Computed values

formula & case & theory & remark & harmonic vibrational frequency of the band's lowest mode [cm^-1] & highest harmonic normal-mode frequency within the band [cm^-1] \\
\hline
Ru(0001) surface with a (2×2) overlayer of O in hcp hollows at 0.25 ML coverage & band of the antisymmetric C-H stretch of CH3 bonded to Si (6 modes per cell) at the reacting site after the step SiMe3(NMe2) → SiMe3* + NMe2*, slab model with a cell area of 1.0 nm² & r2SCAN+rVV10 & such values missed their lab check in r2SCAN+rVV10; the product may have lower forms & 3080 & 3099 \\
amorphous InGaZnO4 with 6.9 OH per nm² & band of the rock of CH3 bonded to Si (the highest in wavenumber of 3 such; 2 modes per cell) at the reacting site before the step O-H* + O-SiMe2(NMe2)* → (O)2SiMe2* + HNMe2 (earlier: SiMe2(NMe2)2 binds at O-H and loses NMe2 as HNMe2), 1.2 nm² cell & r2SCAN+rVV10 & such values missed their lab check in r2SCAN+rVV10; one small patch, and a learned potential made the glass & 820 & 848 \\